Computed values

| formula | symmetry | method | remark | E_f [eV atom⁻¹] | lab value |
|---|---|---|---|---|---|
| tetragonal AlFeLa₂O₆ | P4/mmm, #123 | PBE | doubtful: it includes the strain energy of another functional's geometry | -2.96 | - |
| cubic SnRu₂SrO₆ | Fm-3m, #225 | SevenNet-0 (machine-learned potential) | - | -1.31 | - |
| monoclinic C₂Si₃ | C2/m, #12 | PET-OMat-S (machine-learned potential) | - | 0.29 | - |
| hexagonal NbHfCN | P-6m2, #187 | PBEsol | - | -1.00 | - |
| monoclinic In₄PO₄I | C2/m, #12 | MACE-MPA-0 (machine-learned potential) | - | -1.08 | - |
| trigonal Pb₃SeTe₂ | P3m1, #156 | PBEsol | - | -0.19 | - |
| monoclinic Cr₂Ti₄Li₃O₁₃ | C2/m, #12 | PBE+U | - | -2.84 | - |
| hexagonal GeSiC₂ | P-6m2, #187 | rSCAN | doubtful: it includes the strain energy of another functional's geometry | 0.54 | - |
| rhombohedral HgBe₃S₂Se₂ | R3m, #160 | PBE | doubtful: it includes the strain energy of another functional's geometry | -0.58 | - |
| NaCl-type scandium arsenide | - | MACE-MPA-0 (machine-learned potential) | - | -1.37 | formation enthalpy -65.2 kcal/mol (NaCl structure) |
| orthorhombic MnRuO₄ | Cmmm, #65 | r2SCAN | doubtful: it includes the strain energy of another functional's geometry | -1.54 | - |
| trigonal Nb₃TiHf₂N₆ | P3m1, #156 | SCAN | doubtful: it includes the strain energy of another functional's geometry | -1.55 | - |
| Heusler Rh₂MnGe | - | PBE | - | -0.43 | - |
| rhombohedral Al₂Cu₅Pt | R-3m, #166 | PBEsol | doubtful: it includes the strain energy of another functional's geometry | -0.28 | - |
| tetragonal Al₂AgPtRu₂ | P4mm, #99 | PBE | - | -0.27 | - |
| rhombohedral Al₆TeO₁₂ | R-3, #148 | MS2 | doubtful: it includes the strain energy of another functional's geometry | -2.58 | - |